Simulation summary

With vdW-DF-C09, we obtain for cubic S in Pm-3m (ε_[111] = +1.5%, uniaxial) a density of states N(E) averaged over approximately EF ± 0.2 eV of 0.463 states/eV per atom and an average electron speed at the Fermi level of 14.82 10⁵ m/s.
With PET-OMat-S (machine-learned potential), we obtain for orthorhombic NbW in Cmmm (at 6 GPa) a lowest q = 0 optical phonon frequency ν_opt (minus sign if imaginary) of 157.0 cm⁻¹.